First-principles data

r2SCAN+rVV10 run on bare AlAs(110), reaction H2Se(g) → SeH* + H* (dissociative adsorption; SeH goes to the Al atom and H to the As atom) at two bonded surface atoms (bare Al and bare As), slab area 1.36 nm² per cell (remark: charges from the smooth valence density) finished: Bader charge of the reacting As atom at the transition state = -1.61 e, Bader charge of the reacting Al atom at the transition state = 2.01 e, Bader charge of the reacting Se atom at the transition state = -0.40 e, Bader charge of the reacting H atom at the transition state = 0.07 e